DFT results

At the r2SCAN+rVV10 level, triclinic RhCu2Cl6 (space group P-1) shows a calculated band gap of 0.00 eV.
At the DFT-r2SCAN level, orthorhombic Ru5Sc6Si(010) (space group Cmmm) (Sc2RuSi termination above Sc2Ru2 and, on the other side, Sc2Ru2 termination above Sc2Ru2) shows a mean surface energy of 1.83 J/m² and a mean tensile surface stress averaged over directions of 1.9 N/m.
According to r2SCAN with HSE06 band edges, Si(V) in monoclinic V2O11Se2 (space group C2/c) has a transition level above valence band (+3/+2) of 0.48 eV, a transition level below conduction band (+3/+2) of 3.25 eV, a transition level above valence band (0/-1) of 3.06 eV and a transition level below conduction band (0/-1) of 0.68 eV.
At the DFT-r2SCAN level, tetragonal InSr5Ge2(101) (space group I4/mcm) (half a plane of In termination above Sr) shows a tensile surface stress averaged over directions of 0.0 N/m.